We ran DFT-r2SCAN on CaAl₂Si₂ (P3̄m1, trigonal) (+1% (0001) biaxial strain) and found that its density of electronic states g(E) within roughly 0.2 eV on either side of the Fermi level is 0.099 states/eV per atom, its E(ε) − E(0) is 2.237 meV/atom and its mean in-plane stress σ∥ (positive = tensile) is 1.674 GPa. We ran DFT-r2SCAN on In4S3Se3 (R32) (-3.6% biaxial strain in the (10-10) plane) and found that its volume per atom is 23 A^3/atom. We ran DFT-r2SCAN on NbTe₂ (R3m, rhombohedral) (pressurized to 8 GPa) and found that its density of electronic states g(E) within roughly 0.2 eV on either side of the Fermi level is 0.812 states/eV per atom and its ⟨vF⟩ is 2.829 10⁵ m/s. When Re₃S₄Cl (P1̄, triclinic) (+1.5% (001) biaxial strain) is calculated with PET-OMAD-S+D3(BJ) (machine-learned potential), the E(ε) − E(0) is 3.603 meV/atom and the mean in-plane stress σ∥ (positive = tensile) is 1.922 GPa. When MnFe2Al (R-3m) (+1% biaxial strain in the (11-20) plane) is calculated with SevenNet-l3i5+D3(BJ) (machine-learned potential), the volume per atom is 11 A^3/atom. We ran HSE03 on Pb₃Ti₂O₇ (I4/mmm, tetragonal) (keeping the Pb₃Zr₂O₇ lattice) and found that its calculated min. direct gap is 3.029 eV. We ran MACE-MPA-0 (machine-learned potential) on LaAg₂ (Imma, orthorhombic) (+1% (010) biaxial strain) and found that its volume per atom is 25 A^3/atom. When YGaN₂ (P4/mmm, tetragonal) is calculated with PET-MAD-S 1.6 (machine-learned potential), the volume per atom is 13 A^3/atom.